DFT results

[PBEsol] trigonal Au3MgZn2 (space group P-3m1): c-axis Drude plasma frequency = 7.150 eV, direction-averaged resistivity scaling figure of merit (ρ_0λ) = 9.939 10⁻¹⁶ Ω m², in-plane ρ_0 × λ (⊥ c) = 9.213 10⁻¹⁶ Ω m², ρλ along the c-axis = 11.80 10⁻¹⁶ Ω m², ΔE_mix vs. Pm-3m AuZn and Pm-3m AuMg = -14.02 meV atom⁻¹, isotropic Poisson ratio (VRH) = 0.377